{"formula": "gas-phase reaction RhCl2 → RhCl + Cl", "xc": "PBE0-D3(BJ)", "Rh-Cl distance to the leaving ligand in the reactant [Å]": 2.196, "total Wiberg-Mayer bond order to the leaving ligand": 0.85, "relaxed force constant of the bond that breaks [N/m]": 240, "Bader charge on the leaving ligand in the reactant [e]": -0.45, "electronic dissociation energy to unrelaxed fragments [kJ/mol]": 327}